Compound; Space group; System; Theory; Remark; Fermi-contact hyperfine coupling a for silicon-29 [MHz]; ²⁹Si anisotropic hyperfine parameter b (with A∥ = a + 2b) [MHz]
Si-I; -; substitutional selenium dopant paired with a substitutional tellurium dopant (SeSi–TeSi), charge +1, spin 1/2, about C3v symmetry, nucleus: Si with 4 Si at 2.36 Å, 5.81 Å from the atom with the most spin, mean of 6 alike; DD-PBE0 on HSE06 geometries; "probably depends on the cell's size; sensitive to the k-mesh; the isotropic part lacks core polarization"; -16.3; -0.42
4H-SiC; P63mc; Be on Si's site next to interstitial H, 4H polytype, charge 0, spin 1/2, on the quasi-cubic site of Si, about C1 symmetry, nucleus: Si with 4 C at 1.87 to 1.92 Å, 1.87 Å from the atom with the most spin; DD-PBE0 on HSE06 geometries; the isotropic part lacks core polarization; 19.2; -1.44